Simulation summary

* tetragonal Sn(101) on a cubic BeS(111)B substrate, lattice match 2: r2SCAN+rVV10 with HSE06 band edges (remark: this method failed a lab check: a barrier's change between two metals on one substrate) Schottky barrier height for electrons 1.95 eV, Schottky barrier height for holes 2.13 eV
* hexagonal C(0001)/tetragonal SnO2(110) interface, lattice match 2: r2SCAN+rVV10 (remark: this method failed a lab check: work of separation) separation work 0.389 J/m²
* cubic NdMg2(100)/hexagonal AlN(10-10) interface, lattice match 3: r2SCAN+rVV10 (remark: this method failed a lab check: work of separation) separation work 2.03 J/m²
* cubic GaP(110) covered by monoclinic La2Si2O7(011): r2SCAN+rVV10 with HSE06 band edges valence band offset E_v(La2Si2O7) − E_v(GaP) -2.43 eV, conduction band offset E_c(La2Si2O7) − E_c(GaP) 2.31 eV
* cubic ScS(100)/cubic NdS(100) interface: r2SCAN+rVV10 separation work 0.641 J/m², minimum atom–atom distance between film and substrate 3.02 Å, ΔΦ (ScS relative to NdS) 0.275 eV
* cubic CaF2(111) covered by cubic Li2O(111): r2SCAN+rVV10 with HSE06 band edges valence band offset E_v(Li2O) − E_v(CaF2) 4.43 eV, conduction band offset E_c(Li2O) − E_c(CaF2) 1.60 eV
* cubic Fe4N(110)/tetragonal CuGaS2(110) interface: r2SCAN+rVV10 minimum atom–atom distance between film and substrate 2.27 Å, interface dipole barrier -1.13 eV
* Y3Si5/SiGe(001) metal-semiconductor junction: r²SCAN interfacial energy σ 0.659 J/m²
* hexagonal GaN(11-20)/cubic AlP(110) interface: r2SCAN+rVV10 separation work 1.69 J/m², minimum atom–atom distance between film and substrate 1.79 Å, interface dipole barrier -0.685 eV
* NdMnAsO (space group P4/nmm): r²SCAN (remark: 4f levels left out) calculated band-gap energy 0.90 eV
* bilayer with MoO3 on top of TeO2: r2SCAN+rVV10 with HSE06 band edges (remark: unreliable, as it has next to no gap; this method failed a lab check: barrier for holes) valence band offset E_v(TeO2) − E_v(MoO3) 1.95 eV
* cubic MgS(100)/tetragonal Cu2ZnGeS4(001) interface: r2SCAN+rVV10 separation work 0.864 J/m², minimum atom–atom distance between film and substrate 2.43 Å, interface dipole barrier -0.521 eV